DFT results

Crystal & Space group & Theory & N(E) within ~0.4 eV of E$_{F}$ [states/eV per atom] \\
\hline
AgZr$_{2}$Ti & #65 & LAK & 0.806 \\